| Compound | Space group | Functional | Cell volume per atom [Å³/atom] |
|---|---|---|---|
| Zr6N5 | #12 | DFT (r2SCAN) | 13.2 |